compound; functional; remark; reaction energy (each species adsorbed separately) [eV]
CHC* → CH* + C* on Ru(10-15); optB88-vdW//rev-vdW-DF2; not checked against measurements; 0.26